DFT results

orthorhombic TiNbNi (Ima2, #46), (0 1 0) surface, d_slab = 6.1 Å | r2SCAN+rVV10 | density of states within about 0.2 eV of the Fermi level: 1.098 states/eV per atom
monoclinic Sn4Ge4SeS3Te4 (Cm, #8) | r2SCAN+rVV10 | electron effective mass: 0.29 electron masses
rhombohedral Bi2PoSe2 (R3m, #160) | HISS | calculated smallest direct gap: 0.717 eV | hole mass (harmonic mean over directions): 0.203 m_e
ordered GaTe0.5S0.5, neutral S-on-Te antisite defect in a sheet, relative to the pure elements, supercell of 32 atoms | DFT (PBEsol) | formation energy: -0.76 eV
tetragonal Mg14AgIn (P4/mmm, #123), neutral missing Mg atom (site 4 of 5), relative to the pure elements, supercell of 32 atoms | WC (remark: doubtful: it includes the strain energy of another functional's geometry) | formation energy: 1.03 eV
tetragonal VRh (P4/mmm, #123), Rh-site In, 1 out of 16 | SG4 (remark: doubtful: it includes the strain energy of another functional's geometry) | substitution energy: 0.93 eV
tetragonal Hf2AgPdCu2 (I4/mmm, #139) | MACE-MPA-0 (machine-learned potential) | volume: 16.6 Å³ per atom
trigonal Pt8Ag (P-31m, #162), (10-10) surface, d_slab = 8.3 Å | r2SCAN meta-GGA | work function: 5.31 eV
trigonal EuMg2Sb2 (P-3m1, #164), Sb-site As, 16.7% As doping | HSE06 hybrid DFT | density of states within about 0.4 eV of the Fermi level: 0.003 states/eV per atom | net spin moment of the cell: 21 μB | largest spin moment on one atom: 6.990 μB
trigonal Rb4AlIn3Bi4H4 (P3m1, #156) | r2SCAN meta-GGA | hole mass (harmonic mean over directions): 0.067 m_e | energy of mixing from RbInBiH and RbAlBiH in the P3m1 structure: 1.278 meV/atom
monoclinic PtPdF5 (C2/c, #15), Pt-site Ni, 1 out of 4 | r2SCAN meta-GGA | lattice constant a: 8.281 Å | lattice constant b: 11.10 Å | lattice constant c: 5.268 Å | mean distance from the doped site to its 4 nearest neighbours: 1.949 Å | change in volume per atom: -3.122 %
rhombohedral Ca2ZrPbO6 (R3, #146) | PBEsol0 | calculated widest gap near the Fermi level: 4.842 eV | calculated gap between filled and empty levels: 4.842 eV
SrHfB2C2 (P-3m1) | DFT (PBEsol) | formation energy: -0.23 eV per atom
tetragonal Sn2TiO4 (P42/mbc, #135), O-site Br (next to 1 Sn and 2 Ti), 1 out of 16 | DFT (PBEsol) (remark: doubtful: the cell isn't fully relaxed) | net spin moment of the cell: 1 μB | largest spin moment on one atom: 0.289 μB
tetragonal PuRu2Si2 (I4/mmm, #139) | HSE06 hybrid DFT | density of states within about 0.2 eV of the Fermi level: 0.368 states/eV per atom | spin polarisation near the Fermi level: -0.19 % | largest spin moment on one atom: 4.849 μB
orthorhombic K3F2Br (Immm, #71), Br-site S, 1 out of 5 | HSE06 hybrid DFT | calculated widest gap near the Fermi level: 3.069 eV | calculated gap between filled and empty levels: 1.912 eV | net spin moment of the cell: 1 μB | largest spin moment on one atom: 0.870 μB
monoclinic MgPd7Sb2As2 (C2/m, #12), neutral B in an interstitial position, relative to the pure elements, supercell of 48 atoms | r2SCAN meta-GGA (remark: doubtful) | formation energy: 0.63 eV
cubic Ba4Sr4Cu3AgSb4 (P-43m, #215) | r2SCAN meta-GGA | formation energy: -0.69 eV per atom
γ-CaSO4 (P6422, #181) | HSE06 hybrid DFT | calculated widest gap near the Fermi level: 7.624 eV | calculated gap between filled and empty levels: 7.624 eV
monoclinic NbTi2SnS8 (C2, #5), sheet, 2L | HSE06+D3(BJ) | work function: 5.67 eV
CaLaYAg (P4mm), (110) surface, 7.7 Å film | HSE06 hybrid DFT (remark: doubtful: it includes the strain energy of another functional's geometry) | surface energy: 0.69 J/m²
trigonal ordered ZnSe0.25Te0.75 (P3m1, #156), neutral Te-on-Se antisite defect, supercell size: 32 atoms | LC-ωPBE | calculated widest gap near the Fermi level: 6.223 eV | calculated gap between filled and empty levels: 6.223 eV
orthorhombic Cd2Zn3S2Se3 (Imm2, #44), (1 0 0) surface, d_slab = 4.0 Å | DFT-LDA | ionization energy: 5.81 eV
monoclinic TaTiNb5V5 (P2/m, #10) | rev-vdW-DF2 (remark: doubtful: it includes the strain energy of another functional's geometry) | formation energy: 0.08 eV per atom